DFT results

- trigonal Bi2Ag2CaSr [P-3m1]: r²SCAN+rVV10 Bi NQCC (absolute value) 268 MHz, highest NQR transition frequency for Bi 44.7 MHz
- orthorhombic CoCaCl4 [Cmcm]: r²SCAN+U+rVV10 Co NQCC (absolute value) 40.5 MHz, highest NQR transition frequency for Co 8.58 MHz
- scheelite-type KIO4: r2SCAN I NQCC (absolute value) 10.6 MHz, highest NQR transition frequency for I 3.17 MHz, EFG tensor eigenvalue Vzz for O 18.7 ×10²¹ V/m², O quadrupolar asymmetry parameter ηQ 0.04, O NQCC (absolute value) 11.6 MHz, highest NQR transition frequency for O 3.47 MHz
- CuVTe2 [P21/m]: r2SCAN V NQCC (absolute value) 2.26 MHz, highest NQR transition frequency for V 0.458 MHz
- Ca2ZrTiGe2O10 [P-1]: r2SCAN Zr NQCC (absolute value) 34.3 MHz, highest NQR transition frequency for Zr 9.63 MHz, EFG tensor eigenvalue Vzz for Ti -10.8 ×10²¹ V/m², Ti quadrupolar asymmetry parameter ηQ 0.14, Ti NQCC (absolute value) 64.2 MHz, highest NQR transition frequency for Ti 13.7 MHz
- CaAu4ZnAl2 [R-3m]: r2SCAN Zn NQCC (absolute value) 6.61 MHz, highest NQR transition frequency for Zn 1.98 MHz, EFG tensor eigenvalue Vzz for Al 1.58 ×10²¹ V/m², Al quadrupolar asymmetry parameter ηQ 0.00, Al NQCC (absolute value) 5.62 MHz, highest NQR transition frequency for Al 1.68 MHz
- rhombohedral In2RhRuLa6 [R-3]: r2SCAN In NQCC (absolute value) 45.5 MHz, highest NQR transition frequency for In 7.59 MHz
- Sr2YCu2AlO7 [Ima2]: r²SCAN+U Al NQCC (absolute value) 10.7 MHz, highest NQR transition frequency for Al 3.19 MHz
- orthorhombic K2CsTeCl [Cmcm]: r²SCAN+rVV10 Cl NQCC (absolute value) 2.25 MHz, highest NQR transition frequency for Cl 1.15 MHz
- hexagonal CuHf5Sb3 [P63/mcm]: r2SCAN Sb NQCC (absolute value) 49.6 MHz, highest NQR transition frequency for Sb 13.3 MHz
- orthorhombic RuBa2O3 [Immm]: r2SCAN Ru NQCC (absolute value) 130 MHz, highest NQR transition frequency for Ru 38.4 MHz
- tetragonal BeZnTe2 [P-4m2]: r²SCAN+rVV10 Be NQCC (absolute value) 0.080 MHz, highest NQR transition frequency for Be 0.040 MHz, EFG tensor eigenvalue Vzz for Te -2.43 ×10²¹ V/m², Te quadrupolar asymmetry parameter ηQ 0.16
- orthorhombic Ru2CoMn3As3 [Amm2]: r2SCAN Ru NQCC (absolute value) 10.1 MHz, highest NQR transition frequency for Ru 3.03 MHz
- tetragonal Mg2CaSi2 [I4/mmm]: r2SCAN Mg NQCC (absolute value) 1.90 MHz, highest NQR transition frequency for Mg 0.571 MHz, EFG tensor eigenvalue Vzz for Si 2.31 ×10²¹ V/m², Si quadrupolar asymmetry parameter ηQ 0.00
- GdBi2O4I [P4/mmm]: r2SCAN Bi NQCC (absolute value) 197 MHz, highest NQR transition frequency for Bi 32.8 MHz, EFG tensor eigenvalue Vzz for O 6.86 ×10²¹ V/m², O quadrupolar asymmetry parameter ηQ 0.81, O NQCC (absolute value) 4.25 MHz, highest NQR transition frequency for O 1.16 MHz
- tetragonal LiRbTeO4 [I-4]: r2SCAN O NQCC (absolute value) 9.09 MHz, highest NQR transition frequency for O 2.73 MHz
- tetragonal CoRb2CsCl5 [I4/mcm]: r²SCAN+U+rVV10 Rb NQCC (absolute value) 12.4 MHz, highest NQR transition frequency for Rb 6.22 MHz, EFG tensor eigenvalue Vzz for Co -1.95 ×10²¹ V/m², Co quadrupolar asymmetry parameter ηQ 0.00, Co NQCC (absolute value) 19.8 MHz, highest NQR transition frequency for Co 4.25 MHz
- rhombohedral Co4VGe2 [R-3m]: r2SCAN Ge NQCC (absolute value) 3.87 MHz, highest NQR transition frequency for Ge 0.645 MHz
- CsLiPbF6 [P312]: r2SCAN Li NQCC (absolute value) 0.046 MHz, highest NQR transition frequency for Li 0.023 MHz, EFG tensor eigenvalue Vzz for Pb 3.83 ×10²¹ V/m², Pb quadrupolar asymmetry parameter ηQ 0.00, EFG tensor eigenvalue Vzz for F 12.7 ×10²¹ V/m², F quadrupolar asymmetry parameter ηQ 0.11
- CaScSe2 [R-3m]: r2SCAN Sc NQCC (absolute value) 1.39 MHz, highest NQR transition frequency for Sc 0.298 MHz, EFG tensor eigenvalue Vzz for Se -0.21 ×10²¹ V/m², Se quadrupolar asymmetry parameter ηQ 0.00
- tetragonal Bi2Ca4O [I4/mmm]: r²SCAN+rVV10 O NQCC (absolute value) 1.83 MHz, highest NQR transition frequency for O 0.549 MHz
- K2Na2Sb2F10·3H2O [Cmcm]: r2SCAN Na NQCC (absolute value) 0.822 MHz, highest NQR transition frequency for Na 0.466 MHz, EFG tensor eigenvalue Vzz for Sb -27.7 ×10²¹ V/m², Sb quadrupolar asymmetry parameter ηQ 0.16, Sb NQCC (absolute value) 364 MHz, highest NQR transition frequency for Sb 109 MHz
- BaAuInAl2 [I4mm]: r2SCAN In NQCC (absolute value) 30.4 MHz, highest NQR transition frequency for In 5.06 MHz, EFG tensor eigenvalue Vzz for Al 1.60 ×10²¹ V/m², Al quadrupolar asymmetry parameter ηQ 0.63, Al NQCC (absolute value) 5.66 MHz, highest NQR transition frequency for Al 1.59 MHz
- rhombohedral PaLiNS [R-3m]: r2SCAN N NQCC (absolute value) 0.028 MHz, highest NQR transition frequency for N 0.021 MHz, EFG tensor eigenvalue Vzz for S 0.88 ×10²¹ V/m², S quadrupolar asymmetry parameter ηQ 0.00, S NQCC (absolute value) 1.47 MHz, highest NQR transition frequency for S 0.736 MHz
- orthorhombic GaCr2Mo [Ama2]: r2SCAN Ga NQCC (absolute value) 8.50 MHz, highest NQR transition frequency for Ga 4.26 MHz
- tetragonal SnTiSc [P4/nmm]: r2SCAN Ti NQCC (absolute value) 1.45 MHz, highest NQR transition frequency for Ti 0.310 MHz, EFG tensor eigenvalue Vzz for Sn -0.55 ×10²¹ V/m², Sn quadrupolar asymmetry parameter ηQ 0.00
- Sr2CaAsCl3 [P4/mmm]: r²SCAN+rVV10 Ca NQCC (absolute value) 5.55 MHz, highest NQR transition frequency for Ca 1.19 MHz, EFG tensor eigenvalue Vzz for As 3.10 ×10²¹ V/m², As quadrupolar asymmetry parameter ηQ 0.00, As NQCC (absolute value) 23.3 MHz, highest NQR transition frequency for As 11.7 MHz
- triclinic C16H10ClCuN5O [P-1]: r²SCAN+rVV10 O NQCC (absolute value) 7.40 MHz, highest NQR transition frequency for O 2.10 MHz, EFG tensor eigenvalue Vzz for Cl 34.2 ×10²¹ V/m², Cl quadrupolar asymmetry parameter ηQ 0.10, Cl NQCC (absolute value) 67.6 MHz, highest NQR transition frequency for Cl 33.9 MHz
- tetragonal Mg2ScCSb [P4/mmm]: r2SCAN Mg NQCC (absolute value) 23.4 MHz, highest NQR transition frequency for Mg 6.99 MHz, EFG tensor eigenvalue Vzz for C -1.69 ×10²¹ V/m², C quadrupolar asymmetry parameter ηQ 0.00, EFG tensor eigenvalue Vzz for Sb -3.30 ×10²¹ V/m², Sb quadrupolar asymmetry parameter ηQ 0.00
- tetragonal Cu2BiNaF8 [I422]: r²SCAN+U Bi NQCC (absolute value) 34.0 MHz, highest NQR transition frequency for Bi 5.67 MHz, EFG tensor eigenvalue Vzz for Cu -16.6 ×10²¹ V/m², Cu quadrupolar asymmetry parameter ηQ 0.04, Cu NQCC (absolute value) 88.4 MHz, highest NQR transition frequency for Cu 44.2 MHz
- monoclinic ordered Zr0.5Ti0.5Te2 [P2/m]: r²SCAN+rVV10 Ti NQCC (absolute value) 14.5 MHz, highest NQR transition frequency for Ti 3.12 MHz
- trigonal PdAs2O6 [P-31m]: r2SCAN O NQCC (absolute value) 8.48 MHz, highest NQR transition frequency for O 2.47 MHz